Calculated properties

With r2SCAN+rVV10, we obtain for MoAs23Te24Se23Br in P1 a volume per atom of 29.0 Å^3/atom.
With r2SCAN+rVV10, we obtain for ordered Cs2NiTe2.5S0.5 in Pm, No. 6 a volume per atom of 36.2 Å^3/atom.